First-principles data

Within r²SCAN, cubic Laves phase CaPd$_2$ is found to have a resistivity at 300 K of a square wire 8 nm wide in r2SCAN, with any correction for spin-orbit coupling of 41.2 μΩ cm, a Drude lifetime of the electrons at 300 K in r2SCAN, with any correction for spin-orbit coupling of 16.6 fs, a phonon-limited resistivity at 77 K by Ziman's formula in r2SCAN, with any correction for spin-orbit coupling of 4.10 μΩ cm, a plasma energy in r2SCAN, with any correction for spin-orbit coupling of 3.82 eV, a rise of the phonon-limited resistivity with temperature at 300 K in r2SCAN, with any correction for spin-orbit coupling of 0.346 % per K and a ratio of the highest to the lowest resistivity by direction of 1.00. Within r²SCAN, ZrFe$_3$Si$_2$ (No. 12) (spin polarisation off) is found to have a formation energy of -0.2 eV per atom. Within r²SCANh, RbAg2AsS4 (I222) is found to have a computed least direct gap of 1.80 eV, a density of 4.15 g/cm³ and an energy above competing phases of -12 meV/atom. The (1 1 $\bar{1}$) face of AgCd$_2$InSe$_4$ (No. 8) was studied in r²SCAN+rVV10, where its surface energy equals 0.4 J/m². Ga$_2$TeSe$_2$ (No. 109) was studied in r²SCAN's bands fitted to HSE06's (with spin-orbit coupling), where its band gap of the bands used, in HSE06 with spin-orbit coupling equals 2.33 eV. Within strained cells' stresses (r²SCAN+D4), orthorhombic GeS (No. 62) is found to have a longitudinal modulus, as AMSET was given it of 58 GPa. CaGdHg$_2$ (No. 225) was studied in r²SCAN, where its density equals 9.53 g/cm³, its energy above competing phases equals -7 meV/atom, its cohesive energy equals 2.35 eV/atom and its states at Fermi level equals 0.59 per eV per atom. Within r²SCAN, the (21-32) surface of V5Ge3C (P63/mcm) is found to have a surface energy of 2.0 J/m². Within r²SCAN with spin-orbit coupling, stannite-type Cu$_2$CdSiTe$_4$ is found to have a split-off energy of the valence edge in r2SCAN of 0.482 eV, a spin splitting at the valence edge in r2SCAN of 0.000 meV, a linear coefficient of the valence edge's spin splitting in r2SCAN of 0.11 eV Å, a share of Rashba's pattern in the valence edge's spins in r2SCAN of 0.00 % and a spin splitting at the conduction edge in r2SCAN of 0.000 meV. Ti4GaC2 (Cmcm) was studied in r²SCAN, where its shear modulus equals 120.6 GPa and its Young's modulus equals 295 GPa. BaNi$_2$P$_2$ (No. 139) was studied in r²SCAN+Gutzwiller, where its mass enhancement by the Gutzwiller approximation equals 1.03, its electronic heat capacity coefficient γ by the Gutzwiller approximation, per formula unit equals 6.4 mJ/(mol K²) and its root-mean-square local moment along one axis by the Gutzwiller approximation, on the most magnetic site equals 0.85 μB. Within a model fitted to full electron-phonon transport (PBEsol, on bands fitted to HSE06's), Cs$_3$ErS$_3$ (No. 12) is found to have a best power factor with holes, as a mean over directions, by a model fitted to full matrix elements of 1.0 μW/(cm K²). Zr2TiO6 (P42/mnm) was studied in r²SCAN, where its net magnetic moment equals 0.0 μB per atom. ordered Sn$_{0.25}$Ge$_{0.75}$ (No. 115) was studied in Meep, on r²SCAN, where its wire-grid extinction ratio at 193 nm equals 11.6 dB and its wire-grid transmittance at 193 nm equals 30 %. Within r²SCAN, Ho$_3$Pd$_4$Ge$_4$ (No. 71) is found to have a resistivity at 300 K of 73 μΩ cm. The (1 2 2) face of Cu$_{13}$Al$_3$ (No. 38) was studied in r²SCAN, where its surface energy equals 1.6 J/m².